First-principles data

Task: estimate the RPBE//r2SCAN+rVV10 result for the reaction Ti* + SiF4(g) → [1 Si in Ti's place]* + TiF4(g) at a top Ti atom (originally bonded to 5 O) on bare anatase TiO<sub>2</sub>(101) (1.55 nm^2 surface supercell) (remark: not checked against measurements).
Answer: reaction energy of the conversion 0.75 eV

Q: What does ωB97M-V//r2SCAN+rVV10 give for the reaction Hf* + 2 AlCl3(g) → [2 Al in Hf's place, with 2 Cl adsorbed]* + HfCl4(g) at a top Hf atom (originally bonded to 5 O) on clean surface of amorphous HfO<sub>2</sub> (1.19 nm^2 surface supercell) (remark: not checked against measurements; one patch of a glass that a learned potential made; the new atom lies far from the old one's site)?
A: The reaction energy of the conversion is -3.85 eV.

Task: estimate the HSE06-D3(BJ)//r2SCAN+rVV10 result for the reaction In* + Al(CH3)3(g) → [1 Al in In's place]* + In(CH3)3(g) at a top In atom (originally bonded to 5 O) on (111)-oriented bixbyite In<sub>2</sub>O<sub>3</sub> with a clean surface (1.78 nm^2 surface supercell) (remark: not checked against measurements).
Answer: reaction energy of the conversion -1.54 eV

Q: What does ωB97M-V//r2SCAN+rVV10 give for the reaction Mg* + WF6(g) → [1 W in Mg's place, with 4 F adsorbed]* + MgF2(g) at a top Mg atom (originally bonded to 5 O) on MgO(100) at zero adsorbate coverage (1.41 nm^2 surface supercell) (remark: not checked against measurements; the new atom lies far from the old one's site)?
A: The reaction energy of the conversion is -0.97 eV.

Q: What does RPBE//r2SCAN+rVV10 give for the reaction Zn* + TiCl4(g) → [1 Ti in Zn's place, with 2 Cl adsorbed]* + ZnCl2(g) at a top Zn atom (originally bonded to 3 O) on clean (10-10) facet of wurtzite-structure ZnO (1.34 nm^2 surface supercell) (remark: not checked against measurements)?
A: The reaction energy of the conversion is -2.15 eV.

Q: What does HSE06-D3(BJ)//r2SCAN+rVV10 give for the reaction Al* + TiCl4(g) → [1 Ti in Al's place, with 1 Cl adsorbed]* + AlCl3(g) at a top Al atom (originally bonded to 3 O) on pristine α-Al<sub>2</sub>O<sub>3</sub>(0001) (1.37 nm^2 surface supercell) (remark: not checked against measurements)?
A: The reaction energy of the conversion is -0.90 eV.

Task: estimate the r2SCAN+rVV10 result for the reaction Ni* + TaCl5(g) → [1 Ta in Ni's place, with 3 Cl adsorbed]* + NiCl2(g) at a top Ni atom (originally bonded to 5 O) on NiO(100) at zero adsorbate coverage (1.38 nm^2 surface supercell) (remark: not checked against measurements).
Answer: reaction energy of the conversion -2.05 eV

Task: estimate the ωB97M-V//r2SCAN+rVV10 result for the reaction Ga* + NbF5(g) → [1 Nb in Ga's place, with 2 F adsorbed]* + GaF3(g) at a top Ga atom (originally bonded to 3 O) on clean β-Ga<sub>2</sub>O<sub>3</sub>(010) (1.37 nm^2 surface supercell) (remark: not checked against measurements; the surface is metastable, as it has a lower form).
Answer: reaction energy of the conversion -2.03 eV

Q: What does ωB97M-V//r2SCAN+rVV10 give for the reaction Sn* + 2 Ga(CH3)3(g) → [2 Ga in Sn's place, with 2 CH3 adsorbed]* + Sn(CH3)4(g) at a top Sn atom (originally bonded to 5 O) on clean SnO<sub>2</sub>(110) (rutile) (1.29 nm^2 surface supercell) (remark: not checked against measurements; a state may be metastable; sensitive to the slab's thickness)?
A: The reaction energy of the conversion is -4.16 eV.

Q: What does rev-vdW-DF2//r2SCAN+rVV10 give for the reaction La* + NbF5(g) → [1 Nb in La's place, with 2 F adsorbed]* + LaF3(g) at a top La atom (originally bonded to 6 O) on bare h-La<sub>2</sub>O<sub>3</sub>(0001) slab (1.20 nm^2 surface supercell) (remark: not checked against measurements)?
A: The reaction energy of the conversion is -1.80 eV.